Simulation summary

C–Au pair (neutral atoms, isolated), lowest electronic state identified
functional: scalar-relativistic r2SCAN
ΔE from the lowest to the next-lowest electronic configuration found at R = 0.45 Å: 0.70 eV
ΔE from the lowest to the next-lowest electronic configuration found at R = 0.5 Å: 0.27 eV
ΔE from the lowest to the next-lowest electronic configuration found at R = 0.6 Å: 0.62 eV

H interstitial defect in a low-density amorphous InGaZnO$_4$ network (4.75 g cm⁻³), average over sites
functional: r2SCAN
remark: a learned potential made the glass; not checked against measurements; the RPA puts such levels lower in energy; some of its traps are shallow in r2SCAN, and may ionise in a larger cell
E$_c$ − ε(+1/-1): -0.49 eV
CTL (+1/-1) depth from the CBM, including any downhill hop at each charge: -0.49 eV

cubic Sc2O3 (space group Ia-3), H on O's site
functional: r2SCAN
hydrogen Bader net charge at a total defect charge of +1: -0.71 e
hydrogen Bader net charge at a total defect charge of 0: -0.84 e
hydrogen Bader net charge at a total defect charge of -1: -0.87 e

CH adsorbed on Si-terminated Mo5Si3(110)
functional: rev-vdW-DF2
remark: this method missed its lab check
formation energy relative to CH$_4$(g) and H$_2$(g): 0.95 eV

SiGe:C (F-43m, N_C = 7.3×10²⁰ cm⁻³, 3.12% of Si sites), periodically doped ordered alloy, neutral impurities, r2SCAN cell parameters from before doping, excluding SOC
functional: TASK on r2SCAN geometries
remark: not checked against measurements
L-valley offset from the conduction band edge in the undoped material: 0.541 eV

Σ11 (554)/(-1-18)[1-10] asymmetric tilt grain boundary in bcc W
functional: RPBE
remark: not checked against measurements
work of separation: 4.58 J/m^2

a 3-atom Ir cluster on Si(111), with one CH3 on each top Si atom, lowest form found, unreacted with the surface
functional: rev-vdW-DF2
remark: the same calculation in r2SCAN+rVV10 missed its lab check; rests on an intact structure that is metastable against reacting with the surface
formation energy per atom with respect to bulk metal: 4.27 eV
E$_{bind}$ per atom, free-atom reference (positive = stable): 3.44 eV

gas-phase dissociation CH2FCF2 → CH2=CF2 + F, parent molecule: 1,1,2-trifluoroethyl radical
functional: r2SCAN-D4//ωB97X-D3(BJ)
remark: not checked against measurements
D_0: 2.16 eV

free-standing (001) slab of polar orthorhombic (Pca21) HfO$_2$ with 3 cation layers, polar axis ∥ c, H$_2$O adsorbed on both sides (2 per side per 26 Å² cell), the positive side losing 1 H⁺ per cell to the negative side
functional: r2SCAN+rVV10
remark: not checked against measurements; sensitive to the arrangement of H; the k-mesh can miss a band edge
bulk-based EA of the positively polarized surface: 1.13 eV
χ (bulk CBM, P⁻ surface): 0.64 eV

Ti in place of one Si atom 1.5 Å below the Si-terminated CoSi2(111) surface
functional: BEEF-vdW on rescaled rev-vdW-DF2 geometries
remark: the same calculation in rev-vdW-DF2 missed its lab check on pure metals; the thin clean slab is slightly more stable with its upper planes slid
E$_f$(Ti_Si) with respect to solid Ti and Si: -0.19 eV
seg. energy (ref. like site at depth 6.1 Å, negative favors this site): -0.03 eV

amorphous mixed oxide of indium, gallium and zinc in the atomic proportions 1:1:2, O atom (bonded to 3 In and 1 Ga at 1.91 to 2.41 Å), defect-free, melt-quenched sample 5
functional: HSE06 on r2SCAN geometries
remark: such values missed their lab check; a learned potential made the glass
C_Q (e²qQ/h) of ¹⁷O: 1.85 MHz

reconstructed hydroxylated hexagonal La$_2$O$_3$(0001) (OH-terminated) with 7.5 OH/nm² replaced by Br, simulation cell with a 1.20 nm² cross-section parallel to the surface
functional: r2SCAN+rVV10
remark: a rebuilt layer, which a real surface needn't reach
Q$_{Bader}$ (mean, before modification) of surface La that ends up bonded to 2 added Br: 2.13 e
mean Bader charge of surface La bonded to 2 added Br, after modification: 2.07 e
initial mean bond distance to back-bonded O neighbors, intact bonds, for surface La that takes up 2 added Br: 2.481 Å
average backbond length to O after the modification for surface La bound to 2 of the added Br (intact backbonds only): 2.370 Å

CH$_3$ adsorbate on Rh(111) precovered with acetylacetonate (acac) at an areal density of 1.3 nm⁻², 1.57 nm² cell, acac: acetylacetonate
functional: rev-vdW-DF2
Bader charge on the adsorbate (net): -0.19 e
ΔΦ$_{ads}$: -0.14 eV
highest harmonic wavenumber of the adsorbate: 2773 cm-1

wurtzite zinc(II) oxide, zinc monovacancy next to hydrogen at an interstitial site (V$_{Zn}$–H$_{i}$), charge -1, Cs symmetry, local vibrational mode: the 4th highest of 5 found about its light atoms, mostly of atoms other than the defect's H, in a phonon gap
functional: r2SCAN
remark: further local modes may be missing
fractional contribution to the kinetic energy of the mode from one oxygen atom located 0.98 Å from the defect hydrogen: 0.50
proportion of the vibrational mode's kinetic energy localised on the hydrogen of the defect: 0.03
squared amplitude of the normalized mass-weighted eigenvector on a Zn atom close to the defect: 0.02

monoclinic gallia, nitrogen at the oxygen position next to hydrogen at an interstitial site (N$_{O}$–H$_{i}$), 0 charge state, on the oxygen site with 3 gallium neighbors between 1.84 and 1.94 Å
functional: r2SCAN
remark: such values missed their lab check
initial-state chemical shift of the oxygen 1s binding energy for one atom 2.2 Å from the centre of the defect, referenced to the perfect lattice: 0.30 eV
initial-state O 1s core-level binding-energy shift relative to the perfect crystal, averaged over 4 atoms 2.7 Å from the defect center: -0.07 eV
initial-state chemical shift of the oxygen 1s binding energy for one atom 3.1 Å from the centre of the defect, referenced to the perfect lattice: -0.06 eV
initial-state O 1s core-level binding-energy shift relative to the perfect crystal, averaged over 2 atoms 3.2 Å from the defect center: -0.01 eV
initial-state chemical shift of the oxygen 1s binding energy for one atom 3.6 Å from the centre of the defect, referenced to the perfect lattice: 0.09 eV

fragmentation of an isolated SnCl$_3$(NSi$_2$H$_6$) molecule into SnCl$_3$⁻ and NSi$_2$H$_6$ upon electron attachment
functional: r2SCAN-D4//ωB97X-D3(BJ)
remark: not checked against measurements
thermodynamic threshold (T = 0 K): -0.99 eV

free-standing (001) slab of polar orthorhombic (Pca21) ZrO$_2$ with 6 cation layers, polar axis along c, 1×2 supercell (53 Å²) with 2 OH⁻ adsorbed on the positive surface and 2 H⁺ on the negative, 1 Ti substituting for Zr in the negative surface's outermost cation layer
functional: r2SCAN+rVV10
remark: not checked against measurements; sensitive to the arrangement of H; the k-mesh can miss a band edge
IP of the P+ surface: 6.82 eV
IE of the P⁻ face: 5.93 eV
E$_{vac}$ − E$_{CBM}$ at the positive polar face: 3.05 eV
EA (negative polar face): 2.16 eV
theoretical E$_g$ (counting any surface states): 3.76 eV

amorphous Al2O3 with 7.2 OH per nm², Mo atom (bonded to 4 N) of intact adsorbed Mo(NMe2)4, coverage 0.90 per nm²
functional: HSE06 ΔSCF on r2SCAN+rVV10 geometries
remark: not checked against measurements; one small patch, and a learned potential made the glass; the surface is metastable, as it has a lower form; at best metastable, as a reacted form is lower; less sure for a transition metal in a compound
core-level Mo 3d5/2 binding-energy shift (relative to Mo bonded to 4 N in gaseous Mo(NMe2)4): 0.91 eV

hafnium zirconate (space group No. 7), hydrogen at an interstitial site (H$_{i}$), ordered alloy, lowest-energy configuration for each charge state
functional: HSE06
remark: not checked against measurements
lowest principal value of the elastic dipole tensor for q = -1, E$_F$ = E$_{VBM}$ (positive = expansive): -2.1 eV
intermediate principal value of the elastic dipole tensor (positive = expansive) for charge state -1, Fermi level at the VBM: 5.8 eV
P$_{max}$(q = -1, E$_F$ = E$_{VBM}$), largest eigenvalue of the elastic dipole tensor (positive = expansion): 8.6 eV

AlMe3 adsorbed on β-Si3N4(0001) with 6.0 OH and 6.0 NH per nm², molecularly adsorbed at 0.67 per nm²
functional: HSE06-D3//r2SCAN+rVV10
remark: not checked against measurements; counts from the monomer, though the vapour can be largely dimers; the surface is metastable, as it has a lower form
adsorption energy, negative when adsorption is favourable: -1.20 eV

polar orthorhombic (Pca21) Hf0.5Zr0.5O2 with Ca on 3.12% of the cation sites and compensating vacancies on 1.56% of the O sites, (111) film at +1% biaxial strain, one quasi-random Zr16Hf15CaO63 cell, uniform polarization reversal with the polar and spacer layers swapping roles
functional: HSE06 on r2SCAN+rVV10 geometries
remark: not checked against measurements
ferroelectric switching energy barrier: 48.9 meV per formula unit

nickel (space group No. 225), atomic S adsorbate on the (111)-oriented surface, unreconstructed, with the A step (close-packed, with a square microfacet), on the vicinal (557) surface with terraces 12.0 Å wide, one S per 7.3 Å of step, with S at the step, bonded to 2 Ni of the step's foot, 2 Ni of the step's edge and 1 Ni of the terrace
functional: RPBE on rescaled PBEsol geometries
local magnetic moment on S: 0.1 μB

Ge–O bond cleavage in Ge(OH)$_2$F-OSiH$_3$ (a cluster model of SiGe oxide) by aqueous HF$_2$⁻, microsolvated by 3 extra waters, 1 mol/L etchant, associative route
functional: ωB97M-V/SMD//B3LYP-D4
remark: this method missed its lab check; the change with temperature is unreliable
Δ‡G at 80 °C (greatest increase from the reactants or any preceding local minimum): 31.4 kJ mol⁻¹
log10(k$_{Eyring}$/s⁻¹) per bond at 80 °C with 1 mol/L etchant: 8.2

wurtzite ZnO alloyed with Mg at 66.7% of the cation sites, (0001) thin film, in-plane biaxial strain -2%, one Mg$_{32}$Zn$_{16}$O$_{48}$ quasirandom supercell, homogeneous ferroelectric switching along the path through the planar h-BN-like configuration
functional: HSE06 on r2SCAN+rVV10 geometries
theoretical E$_g$ (at the transition state): 4.59 eV

Lu_ad on Al/Lu-terminated L1_2-Al$_3$Lu(111), unreconstructed surface
functional: r2SCAN
remark: this method missed its lab check on pure metals' adatoms; this ideal face wouldn't be stable in equilibrium
E$_m$: 0.57 eV
activation energy for diffusion (formation + migration), stoichiometric crystal at 300 °C: 1.97 eV

Cd on free-standing graphene with a 21.8° tilt GB (5-7 defects)
functional: r2SCAN+rVV10
remark: not checked against measurements
penetration barrier through the sheet from the landing site: 9.70 eV

gas-phase formation of MoH(O)Cl$_2$ and AlH$_2$Cl from MoOCl$_3$ and AlH$_3$ via ligand exchange
functional: ωB97X-D3(BJ)
bond length r(Mo–Cl) (reactant 1, reacting bond): 2.24 Å
Mayer bond order of the first reactant's reacting molybdenum–chlorine bond: 1.09
Hirshfeld atomic charge on molybdenum in reactant 1: 0.76 e
separation between the Al and H atoms of the second reactant's reacting bond: 1.59 Å
Al-H Mayer BO (reacting bond, reactant 2): 0.95
Hirshfeld charge on Al in the second reactant: 0.49 e

(111) face of bare iridium, ordered monolayer of the phosphonic acid C12H27O3P (R-PO(OH)2 → RPO3H* + ½ H2, R = dodecyl)
functional: r2SCAN+rVV10 on rev-vdW-DF2 geometries
remark: this kind of calculation missed its lab check
most stable coverage by energy per molecule (among 3.93, 4.49 and 5.24): 3.93 molecules/nm²

an isolated pair of neutral Li and Ta atoms, lowest electronic state found, classical scattering by the repulsive part of the potential, by centre-of-mass energy
functional: scalar-relativistic Hartree-Fock
remark: not checked against measurements
σ$_m$ at 100 eV: 2.16 Å²
σ$_m$ at 300 eV: 1.14 Å²
σ$_m$ at 1000 eV: 0.512 Å²
σ$_m$ at 3000 eV: 0.216 Å²

the gas-phase dissociative ionization e⁻ + TiCpF2 → TiCpF⁺ + F + 2 e⁻
functional: ωB97M-V//ωB97X-D3(BJ)
remark: not checked against measurements
thermodynamic threshold (T = 0 K): 12.53 eV

Cl–Sc pair (neutral atoms, isolated), pair energy minus the sum of the isolated-atom energies, lowest state found
functional: scalar-relativistic ωB97M-V
remark: not checked against measurements
pair potential V(r) at r = 0.15 Å: 12215.0 eV
pair potential V(r) at r = 0.2 Å: 7017.7 eV
pair potential V(r) at r = 0.25 Å: 4503.6 eV
pair potential V(r) at r = 0.3 Å: 3028.1 eV
pair potential V(r) at r = 0.35 Å: 2071.6 eV
pair potential V(r) at r = 0.4 Å: 1467.5 eV

Si DB with three O nearest neighbours near the Si(001)/SiO$_2$ interface (model #2), 2.6 Å into the amorphous SiO2 from interface 1, total charge 0, reaction: Si• + H2O → Si-OH + H
functional: HISS + transition-state theory with a kT/h prefactor
remark: one path at one site in one model; not checked against measurements
log10 of the zero-point-energy-corrected forward reaction frequency in Hz (s⁻¹) at 125 °C: 1.1
log10 of the zero-point-energy-corrected forward reaction frequency in Hz (s⁻¹) at 400 °C: 6.2
log10 of the reverse-reaction rate per second with zero-point vibrational energy correction, 125 °C: -8.2
log10 of the reverse-reaction rate per second with zero-point vibrational energy correction, 400 °C: 0.7